Relaxed structures from a DFT study of an ordered monolayer of the amine C4H11N (R-NH2 → RNH2*, R = butyl) on bare Ag(111)

They can include metastable forms, forms that only their symmetry keeps from distorting, and reference structures, such as a clean host or a free molecule. Many lattices were held, and may come from another functional. Learned potentials proposed many of the starting structures, and made any amorphous part.

A slab (20 Ag, 8 C, 22 H and 2 N atoms), relaxed in rev-vdW-DF2 with the first 10 atoms held:
52
Lattice="-7.2064 2.4964 0 0 -4.9927 0 0 0 36" pbc="T T F"
Ag -2.882 -3.328 1
Ag 0 -3.328 1
Ag -4.324 -0.832 1
Ag -1.441 -0.832 1
Ag -5.765 1.664 1
Ag -1.441 -4.161 3.354
Ag -5.765 -1.664 3.354
Ag -2.883 -1.664 3.354
Ag 0 -1.664 3.354
Ag -4.324 0.832 3.354
Ag -4.331 -2.533 5.69
Ag -1.439 -2.545 5.736
Ag -5.792 -0.049 5.724
Ag -2.893 -0.032 5.688
Ag -0.011 -0.024 5.732
Ag -2.917 -3.383 8.093
Ag -4.321 -0.877 8.06
Ag -1.479 -0.881 8.059
Ag -5.765 1.615 8.05
Ag -0.01 -3.381 8.196
H -4.274 -2.371 10.442
N -0.016 -3.457 10.604
H -0.764 -4.122 10.824
H -1.211 -1.765 10.925
H -6.324 -1.373 10.92
H -6.675 1.028 10.913
C -0.242 -2.171 11.278
N -4.377 -2.018 11.407
H -3.748 -1.206 11.457
H -2.95 -3.461 12.147
H -4.665 1.098 12.286
C -3.96 -3.047 12.37
C -0.212 -2.224 12.807
H -6.859 2.342 13.027
H -1.392 -0.437 13.1
H -6.447 -0.144 13.137
H -0.988 -2.921 13.174
C -0.415 -0.844 13.43
C -3.975 -2.505 13.796
H -3.264 -1.66 13.873
H -4.975 -2.083 14.008
H -2.608 -3.943 14.659
H -4.303 0.563 14.724
C -3.628 -3.561 14.846
C -0.35 -0.855 14.955
H -6.604 1.21 15.304
H -0.432 -4.832 15.377
H -1.163 -1.464 15.385
C -3.725 -3.036 16.278
H -3.051 -2.177 16.435
H -4.748 -2.695 16.507
H -3.456 1.181 17.012

A slab (20 Ag, 8 C, 22 H and 2 N atoms), relaxed in rev-vdW-DF2 with the first 10 atoms held:
52
Lattice="-7.2064 2.4964 0 0 -4.9927 0 0 0 36" pbc="T T F"
Ag -2.882 -3.328 1
Ag 0 -3.328 1
Ag -4.324 -0.832 1
Ag -1.441 -0.832 1
Ag -5.765 1.664 1
Ag -1.441 -4.161 3.354
Ag -5.765 -1.664 3.354
Ag -2.883 -1.664 3.354
Ag 0 -1.664 3.354
Ag -4.324 0.832 3.354
Ag -4.339 -2.528 5.69
Ag -1.456 -2.517 5.733
Ag -5.777 -0.03 5.688
Ag -2.881 -0.042 5.725
Ag -0.024 -0.046 5.727
Ag 0 -3.374 8.049
Ag -2.922 -3.372 8.061
Ag -4.363 -0.88 8.06
Ag -5.768 1.614 8.087
Ag -1.465 -0.873 8.181
H -4.591 -1.597 10.557
N -1.467 -0.821 10.597
H -0.816 -0.069 10.842
H -1.839 -2.835 10.919
H -0.123 -2.406 10.873
H -2.415 -0.553 10.902
C -1.108 -2.08 11.263
N -4.462 -1.53 11.579
H -5.566 1.62 11.833
H -3.805 -3.499 11.853
H -5.193 -0.888 11.906
C -4.643 -2.859 12.186
C -1.099 -2.027 12.791
H -1.825 -4.037 13.048
H -0.069 -3.915 13.002
H -2.035 -1.549 13.132
H -0.27 -1.383 13.141
C -0.977 -3.422 13.401
C -4.663 -2.789 13.71
H -5.556 -2.229 14.045
H -5.493 0.226 13.973
H -3.793 -2.205 14.061
H -3.738 0.286 14.082
C -4.656 0.827 14.372
C -0.939 -3.437 14.927
H -0.907 -4.467 15.321
H -1.833 -2.948 15.348
H -0.058 -2.902 15.315
C -4.763 0.896 15.894
H -5.699 1.391 16.204
H -3.929 -3.52 16.326
H -4.746 -0.107 16.349

A slab (20 Ag, 8 C, 22 H and 2 N atoms), relaxed in rev-vdW-DF2 with the first 10 atoms held:
52
Lattice="-7.2064 2.4964 0 0 -4.9927 0 0 0 36" pbc="T T F"
Ag -2.882 -3.328 1
Ag 0 -3.328 1
Ag -4.324 -0.832 1
Ag -1.441 -0.832 1
Ag -5.765 1.664 1
Ag -1.441 -4.161 3.354
Ag -5.765 -1.664 3.354
Ag -2.883 -1.664 3.354
Ag 0 -1.664 3.354
Ag -4.324 0.832 3.354
Ag -4.351 -2.545 5.724
Ag -1.454 -2.532 5.688
Ag -5.783 -0.017 5.738
Ag -2.891 -0.044 5.68
Ag -7.201 2.454 5.732
Ag -2.884 -3.404 8.044
Ag -4.334 -0.88 8.037
Ag -0.04 -3.375 8.074
Ag -1.469 -0.89 8.068
Ag -5.779 1.606 8.216
H -2.259 -2.601 10.601
H -2.872 -1.094 10.622
N -5.745 1.951 10.605
H -6.508 -2.368 10.734
H -4.841 -2.555 10.764
N -2.9 -1.99 11.129
H -6.77 0.25 11.301
H -5.005 0.156 11.363
C -5.861 0.831 11.55
C -2.456 -1.833 12.518
H -1.526 -1.237 12.613
H -1.342 -3.663 12.81
H -3.092 -3.85 12.946
C -5.883 1.257 13.022
H -3.237 -1.266 13.058
C -2.256 -3.177 13.207
H -5.033 -3.056 13.21
H -6.794 1.855 13.218
H -6.682 -0.593 13.812
H -4.928 -0.531 13.759
C -5.822 0.075 13.991
C -2.159 -3.022 14.726
H -1.383 -2.277 14.967
H -3.109 -2.594 15.097
H -0.899 0.243 15.129
H -2.639 -0.087 15.271
C -1.86 -4.325 15.46
C -5.781 0.487 15.462
H -6.672 1.072 15.743
H -4.899 1.113 15.674
H -5.737 -0.391 16.127
H -1.799 -4.17 16.549

A slab (12 Ag, 4 C, 11 H and 1 N atoms), relaxed in rev-vdW-DF2 with the first 6 atoms held:
28
Lattice="-4.3238 2.4964 0 0 -4.9927 0 0 0 36" pbc="T T F"
Ag 0 -3.328 1
Ag -1.441 -0.832 1
Ag -2.882 1.664 1
Ag -2.883 -1.664 3.354
Ag 0 -1.664 3.354
Ag -1.441 0.832 3.354
Ag -1.44 -2.477 5.729
Ag -2.869 -0.008 5.729
Ag -0.016 -0.006 5.73
Ag -2.882 -3.325 8.046
Ag -0.003 -3.327 8.063
Ag -1.448 -0.847 8.16
H -1.551 0.498 10.617
N -1.435 -0.52 10.653
H -3.686 1.937 10.741
H -2.28 -0.925 11.065
H -0.157 -2.014 11.343
C -0.214 -0.908 11.361
H -0.142 -4.275 12.786
H -2.228 -2.94 12.777
C -0.063 -0.388 12.791
H -0.9 -0.752 13.418
H -2.982 0.592 13.416
C -3.057 1.695 13.42
C -2.869 -2.774 14.842
H -2.917 -1.672 14.868
H -1.898 -3.077 15.263
H -3.659 1.838 15.512

A slab (12 Ag, 4 C, 11 H and 1 N atoms), relaxed in rev-vdW-DF2 with the first 6 atoms held:
28
Lattice="-4.3238 2.4964 0 0 -4.9927 0 0 0 36" pbc="T T F"
Ag 0 -3.328 1
Ag -1.441 -0.832 1
Ag -2.882 1.664 1
Ag -2.883 -1.664 3.354
Ag 0 -1.664 3.354
Ag -1.441 0.832 3.354
Ag -1.444 -2.479 5.73
Ag -2.873 -0.006 5.734
Ag -0.017 -0.007 5.731
Ag -2.889 -3.321 8.06
Ag -0.01 -3.327 8.064
Ag -1.458 -0.829 8.151
N -1.268 -0.872 10.631
H -0.326 -0.486 10.739
H -1.239 -1.872 10.852
H -2.303 0.888 11.005
H -3.262 -0.585 11.135
C -2.281 -0.148 11.401
H -4.261 -2.45 12.924
C -2.095 -0.129 12.921
H -0.792 -3.401 12.986
H -2.118 -1.168 13.308
C -0.808 -4.437 13.378
H -2.963 0.389 13.376
C -0.649 -4.42 14.897
H -4.042 -1.42 15.204
H -0.626 -0.452 15.303
H -1.49 -3.892 15.378

A slab (12 Ag, 4 C, 11 H and 1 N atoms), relaxed in rev-vdW-DF2 with the first 6 atoms held:
28
Lattice="-4.3238 2.4964 0 0 -4.9927 0 0 0 36" pbc="T T F"
Ag 0 -3.328 1
Ag -1.441 -0.832 1
Ag -2.882 1.664 1
Ag -2.883 -1.664 3.354
Ag 0 -1.664 3.354
Ag -1.441 0.832 3.354
Ag -1.457 -2.505 5.728
Ag -2.881 0.014 5.729
Ag -4.308 2.485 5.73
Ag 0 -3.322 8.047
Ag -1.439 -0.838 8.058
Ag -2.858 1.64 8.167
H -3.638 -1.996 10.397
N -3.274 -2.932 10.617
H -4.076 1.473 10.863
H -1.333 -2.504 11.249
H -1.617 0.056 11.496
C -2.274 -2.894 11.688
C -2.02 0.721 12.281
H -2.562 -2.203 12.504
H -2.985 0.279 12.596
H -0.123 -3.75 13.165
H -0.39 -1.271 13.448
C -1.081 -4.197 13.487
H -1.507 -3.497 14.228
C -0.816 -0.548 14.159
H -1.748 -0.984 14.556
H -0.11 -0.446 14.999

A slab (28 Ag, 8 C, 22 H and 2 N atoms), relaxed in rev-vdW-DF2 with the first 14 atoms held:
60
Lattice="-10.089 -2.4964 0 0 -4.9927 0 0 0 36" pbc="T T F"
Ag -7.206 -5.825 1
Ag -4.324 -5.825 1
Ag -8.648 -3.328 1
Ag -5.765 -3.328 1
Ag -2.882 -3.328 1
Ag 0 -3.328 1
Ag -1.441 -0.832 1
Ag -8.648 -6.657 3.354
Ag -7.206 -4.161 3.354
Ag -4.324 -4.161 3.354
Ag -1.441 -4.161 3.354
Ag -5.765 -1.664 3.354
Ag -2.883 -1.664 3.354
Ag 0 -1.664 3.354
Ag -8.662 -4.984 5.733
Ag -5.768 -4.998 5.698
Ag -2.895 -4.993 5.709
Ag -10.083 -2.518 5.736
Ag -7.231 -2.517 5.723
Ag -4.329 -2.496 5.706
Ag -1.461 -2.504 5.703
Ag -7.201 -5.83 8.03
Ag -0.047 -3.341 8.046
Ag -4.343 -5.84 8.11
Ag -5.756 -3.335 8.063
Ag -2.907 -3.343 8.117
Ag -1.493 -0.843 8.072
Ag -8.67 -3.355 8.189
N -8.437 -3.046 10.539
H -0.304 -2.312 10.505
H -7.979 -2.128 10.52
H -5.814 -5.386 10.644
H -0.263 -4.766 10.838
H -7.731 -3.704 10.923
H -5.151 -3.965 11.064
H -2.488 -3.538 11.25
C -9.666 -2.969 11.349
H -2.26 -1.039 11.347
N -5.862 -4.646 11.359
C -0.263 -1.822 11.501
C -1.685 -1.678 12.045
H -9.751 -4.979 12.157
C -2.406 -3.011 12.217
H -9.458 -2.546 12.355
H -6.628 -2.046 12.406
H -3.427 -2.866 12.609
H -4.549 -5.683 12.73
C -5.545 -5.195 12.689
H -1.871 -3.672 12.918
H -7.608 -5.698 13.023
H -1.659 -1.138 13.011
C -6.62 -6.189 13.115
H -5.513 -4.354 13.405
H -7.661 -3.526 14.232
C -6.448 -1.735 14.534
H -5.478 -2.261 14.615
C -7.584 -2.678 14.934
H -8.553 -2.151 14.923
H -6.398 -5.884 15.246
H -7.439 -3.089 15.944

A slab (28 Ag, 8 C, 22 H and 2 N atoms), relaxed in rev-vdW-DF2 with the first 14 atoms held:
60
Lattice="-10.089 -2.4964 0 0 -4.9927 0 0 0 36" pbc="T T F"
Ag -7.206 -5.825 1
Ag -4.324 -5.825 1
Ag -8.648 -3.328 1
Ag -5.765 -3.328 1
Ag -2.882 -3.328 1
Ag 0 -3.328 1
Ag -1.441 -0.832 1
Ag -8.648 -6.657 3.354
Ag -7.206 -4.161 3.354
Ag -4.324 -4.161 3.354
Ag -1.441 -4.161 3.354
Ag -5.765 -1.664 3.354
Ag -2.883 -1.664 3.354
Ag 0 -1.664 3.354
Ag -8.659 -4.985 5.728
Ag -5.756 -5.005 5.723
Ag -2.909 -5.004 5.715
Ag -10.081 -2.506 5.718
Ag -7.232 -2.514 5.721
Ag -4.338 -2.483 5.727
Ag -1.451 -2.503 5.684
Ag -2.881 -3.327 8.043
Ag -1.456 -0.844 8.043
Ag -7.222 -5.83 8.051
Ag -5.781 -3.343 8.07
Ag -0.043 -3.34 8.072
Ag -4.361 -5.849 8.19
Ag -8.685 -3.354 8.164
H -3.256 -4.639 10.407
H -7.889 -2.16 10.488
N -3.741 -5.524 10.598
N -8.393 -3.048 10.595
H -3.02 -1.231 10.805
H -7.707 -3.755 10.876
H -0.425 -2.246 10.966
H -0.181 -4.79 11.102
H -5.575 -4.815 11.283
H -5.574 -2.341 11.285
C -9.496 -2.938 11.559
C -4.722 -5.398 11.681
C -10.084 -4.302 11.888
H -9.269 -4.982 12.208
C -5.204 -1.767 12.157
H -2.13 -3.535 12.431
H -4.322 -4.833 12.549
H -9.174 -2.447 12.501
H -4.342 -2.332 12.56
H -1.838 -1.014 12.695
H -7.182 -6.167 12.795
C -1.049 -1.727 12.994
H -7.034 -3.699 13.12
C -6.284 -1.65 13.234
C -1.673 -3.079 13.327
H -0.916 -3.784 13.703
C -6.665 -2.983 13.871
H -0.589 -1.301 13.906
H -5.934 -5.953 14.023
H -2.456 -2.985 14.098
H -5.794 -3.444 14.365
H -7.452 -2.857 14.631

A slab (28 Ag, 8 C, 22 H and 2 N atoms), relaxed in rev-vdW-DF2 with the first 14 atoms held:
60
Lattice="-5.7651 -4.9927 0 1.4413 -7.4891 0 0 0 36" pbc="T T F"
Ag -4.324 -10.818 1
Ag -2.882 -8.321 1
Ag 0 -8.321 1
Ag -4.324 -5.825 1
Ag -1.441 -5.825 1
Ag -2.882 -3.328 1
Ag 0 -3.328 1
Ag -4.324 -9.153 3.354
Ag -1.441 -9.153 3.354
Ag -2.883 -6.657 3.354
Ag 0 -6.657 3.354
Ag -4.324 -4.161 3.354
Ag -1.441 -4.161 3.354
Ag 0 -1.664 3.354
Ag -2.908 -9.972 5.702
Ag -4.349 -7.467 5.74
Ag -1.471 -7.477 5.693
Ag 1.426 -7.485 5.733
Ag -2.93 -4.987 5.732
Ag -0.027 -4.985 5.682
Ag -1.462 -2.492 5.695
Ag -0.062 -8.317 8.041
Ag -1.474 -5.818 8.048
Ag -4.364 -10.78 8.051
Ag -2.915 -8.318 8.099
Ag -2.912 -3.301 8.068
Ag -0.057 -3.34 8.067
Ag -4.355 -5.803 8.175
N -4.787 -5.988 10.516
H -0.178 -5.876 10.533
H -5.068 -6.974 10.579
H -5.635 -5.4 10.647
H -2.576 -4.09 10.68
H -0.702 -7.376 10.922
H -2.784 -11.085 11.059
N 0.018 -6.68 11.144
C -3.374 -4.188 11.444
H -2.934 -6.322 11.455
C -3.805 -5.648 11.559
H -1.576 -2.094 11.92
H -1.788 -9.006 12.213
H -0.013 -4.158 12.231
H -4.16 -9.865 12.266
C 0.003 -6.29 12.561
H -4.231 -5.819 12.568
C -2.425 -2.155 12.623
C 0.614 -4.907 12.756
C -2.908 -3.594 12.772
H -1.02 -6.293 12.995
H 0.587 -7.032 13.138
H -2.104 -4.218 13.202
H -3.742 -3.637 13.499
H -0.665 -9.212 13.585
H -3.509 -7.968 13.954
H -5.182 -7.363 13.999
C 0.748 -4.529 14.231
C -4.492 -8.102 14.437
H -4.346 -10.245 14.729
H -0.235 -4.635 14.727
H -4.377 -7.862 15.505
